| Compound | Symmetry | Method | Remark | Mean distance from the Sb site to its 6 nearest neighbours [Å] |
|---|---|---|---|---|
| monoclinic TaSbSe5 | Pm | DFT (PBE) | - | 3.124 |
| monoclinic AgP2SbSe6 | C2 | PBE+D3(BJ) | - | 2.888 |
| monoclinic ordered Mg2SbBr0.5Cl0.5 | P2/m | DFT (PBE) | doubtful: the cells may differ in a second way, such as a distortion that only some of them made, so their differences needn't come from the stated change | 2.872 |
| monoclinic Al2TaSbO8 | Cm | DFT (PBEsol) | - | 1.997 |
| Y2Sc3InSb6 | Cm | DFT (PBE) | - | 3.034 |
| monoclinic TaSbO5 | Pm | DFT (PBEsol) | - | 1.984 |
| monoclinic AgH4SbO4 | P2/m | PBE+D3(BJ) | - | 2.321 |
| monoclinic AuCu3Sb4 | P2/m | DFT (PBEsol) | - | 2.761 |
| monoclinic ordered Ta0.25Nb0.75As0.5Sb0.5 | Cm | DFT (PBE) | - | 2.816 |
| monoclinic GST-225 | Cm | DFT (PBE) | - | 3.097 |
| monoclinic YInGaSb3 | C2/m | DFT (PBEsol) | - | 3.059 |